Simulation summary

Within HSE, GaRuCoGe (F-43m) is found to have a calculated band gap of 0.00 eV.

C22H18O8 (P-1) was studied in HSE, where its calculated band gap equals 3.57 eV.

Within HSE, PaMnRbO5 (Cc) is found to have a calculated band gap of 2.21 eV.

Rb4AgI2Br (P2/m) was studied in HSE, where its calculated band gap equals 2.54 eV.